First-principles data

WMoS2Te2 in P-3m1 / r²SCAN+rVV10 / unit cell dimension a 3.335 angstrom / lattice parameter c 26.86 angstrom